* VCrGeC [P-3m1], (0001)-oriented surface: r2SCAN E_surf 2.0 J m-2
* ThNi5Si3 [Cmcm], (113) surface, no spin: r2SCAN E_surf 1.9 J m-2
* Ba3Bi4O12 [Im-3m], (310)-oriented surface: r2SCAN E_surf 0.8 J m-2
* Rh2O3(II)-type gallium oxide, (211)-oriented surface: r2SCAN E_surf 1.3 J m-2